Simulation summary

KNa2AuO2 (Pnnm) by r²SCAN → bulk modulus 37 GPa
strontium metatantalate (Pbcn) by r²SCAN → bulk modulus 108 GPa
RhCu9Al8 (R-3m) by r²SCAN → bulk modulus 134 GPa
RaTiO3 (Pm-3m) by r2SCAN+rVV10 → bulk modulus 179 GPa
Rb2Sc6Te9 (P-62m) by r2SCAN+rVV10 → bulk modulus 34 GPa
Ni3ZnSi4As (C2/c) by r²SCAN → bulk modulus 148 GPa
MgAuGa (P-62m) by r²SCAN → bulk modulus 88 GPa
LiTiZn2 (Fm-3m) by r²SCAN → bulk modulus 76 GPa
CaThN2 (I41/amd) by r²SCAN → bulk modulus 131 GPa
Mg3Ni3Al2 (R-3m) by r²SCAN → bulk modulus 104 GPa
RbScO2 (P63/mmc) by r²SCAN → bulk modulus 106 GPa
Co5PtAu6O12 (P-31m) by r2SCAN+U → bulk modulus 157 GPa
CsBiTe2 (P63/mmc) by r2SCAN+rVV10 → bulk modulus 29 GPa
MnMoO4 (Cmcm) by r²SCAN → bulk modulus 59 GPa
Sr2NdSbO6 (P21/c) by r²SCAN → bulk modulus 136 GPa
NiIrSi2 (Pmn21) by r²SCAN → bulk modulus 205 GPa
KMo2O5 (C2/m) by r²SCAN → bulk modulus 110 GPa
K2Sc9Te12 (P-31m) by r2SCAN+rVV10 → bulk modulus 38 GPa
GeSiSe3 (P21/c) by r2SCAN+D4 → bulk modulus 22 GPa
NaLi5Ga7AlSb2Te12 (P1) by r²SCAN → bulk modulus 31 GPa
Sc2CuC (P4/nmm) by r²SCAN → bulk modulus 119 GPa
rhenium ditelluride (P-1) by r2SCAN+rVV10 → bulk modulus 44 GPa
NaZn2Ta2F15 (R-3c) by r²SCAN → bulk modulus 13 GPa
LiCuAl2O4 (P-3m1) by r²SCAN → bulk modulus 166 GPa